Calculated properties

Crystal; Case; Method; Remark; Result
CH3CH(CH3)OH* → CH3CH(CH2)OH* + H* on Ir(111) precovered with 2.9 PF3/nm²; lateral cell area: 1.03 nm²; RPBE//rev-vdW-DF2; -; "forward activation barrier from the adsorbed reactant 1.08 eV; change in transition-state energy from the clean surface, with both energies relative to the gas 0.22 eV"
reaction CH* → C* + H* on Co/Si-terminated CoSi(100) precovered with 15.4 Si per nm²; lateral cell area: 1.17 nm²; RPBE//rev-vdW-DF2; -; "forward activation barrier from the adsorbed reactant 2.12 eV; change in transition-state energy from the clean surface, with both energies relative to the gas -0.74 eV"
cyclo[C(CH3)(O)CHCHCHCH]* → (MeCp)* + O* on the Rh(100) surface; -; RPBE//rev-vdW-DF2; -; forward activation barrier from the adsorbed reactant 0.73 eV
the reaction SiHCl3* → SiHCl2* + Cl* on Ni-terminated δ-Ni2Si(100) (axes b < a < c) precovered with 5.7 CO per nm²; 1.05 nm² cell; r2SCAN+rVV10//rev-vdW-DF2; "the same calculation in rev-vdW-DF2 missed its lab check on clean surfaces' barriers; the layer rearranges into a higher form than its reference, and a lower one may exist; it may split as it lands; the saddle has no imaginary mode on a rigid slab; the barrier may be too low, as DFT didn't follow the whole path"; forward activation barrier from the adsorbed reactant 0.47 eV